DFT results

formula  space group  system  method  remark  result
beta-Si3N4  P63/m  Cd on Si's site, charge -2, no free-carrier scattering, 1e20 defects/cm³  HSE06 (partly with r²SCAN force constants) + T-matrix and Boltzmann transport  the same calculation in r2SCAN missed its lab check on dopants that give free carriers; this method makes the pure crystal's conductivity far too high  mean rate of pure mass-difference scattering of phonons by defects at 2 THz 1.5 ns⁻¹; mean rate of pure mass-difference scattering of phonons by defects at 3 THz 14 ns⁻¹; mean rate of pure mass-difference scattering of phonons by defects at 4 THz 54 ns⁻¹; mean rate of pure mass-difference scattering of phonons by defects at 6 THz 190 ns⁻¹; mean rate of pure mass-difference scattering of phonons by defects at 8 THz 90 ns⁻¹; mean rate of pure mass-difference scattering of phonons by defects at 12 THz 65 ns⁻¹
beta-Ga2O3  C2/m  Br dopant on an O site, O position with three nearest neighbors, two of them octahedral Ga, defect charge +1, 1E20 defects/cc, scattering by mobile carriers not included  r²SCAN + T-matrix and Boltzmann transport  this method missed its lab check on dopants that give free carriers; the longest shear waves are probably too slow  mean rate of pure mass-difference scattering of phonons by defects at 1 THz 0.070 ns⁻¹